First-principles data

With DFT (r2SCAN), we obtain for CaCuGaLaO5 [Cm] a nearest-neighbour Ga–O distance of 1.81 Å, a nearest-neighbour Cu–O distance of 1.91 Å, a nearest-neighbour Ca–O distance of 2.33 Å and a nearest-neighbour La–O distance of 2.43 Å.

Calculations on BaBr6CeIn [P-31c] with r²SCAN+U yield a nearest-neighbour Ce–Br distance of 2.93 Å, a nearest-neighbour Ba–Br distance of 3.23 Å and a nearest-neighbour In–Br distance of 3.33 Å.

Calculations on In12PdSc4 [Im-3m] with DFT (r2SCAN) yield a nearest-neighbour Pd–In distance of 2.60 Å, an In–In nearest-neighbor distance of 3.03 Å and a nearest-neighbour Sc–In distance of 3.24 Å.

With DFT (r2SCAN), we obtain for Ga2OSc4 [I4/mmm] a nearest-neighbour Sc–O distance of 2.10 Å and a nearest-neighbour Sc–Ga distance of 2.84 Å.